{"formula": "Al3O3(PO4)", "sg": "R3m", "xc": "DFT (r2SCAN)", "remark": "signs depend on the cell's orientation", "linear EO (Pockels) coefficient r22 [pm/V]": 0.97, "linear EO (Pockels) coefficient r13 [pm/V]": 0.69, "linear EO (Pockels) coefficient r51 [pm/V]": 0.48, "linear EO (Pockels) coefficient r33 [pm/V]": -0.31}
{"formula": "VSiO(PO4)2", "sg": "P4/ncc", "case": "at 600 K", "xc": "r2SCAN+U", "median mean free path of heat-carrying phonons [nm]": 18, "median velocity of the phonons responsible for heat conduction [km s⁻¹]": 3.4, "median phonon lifetime (heat-carrying modes) [ps]": 4.5}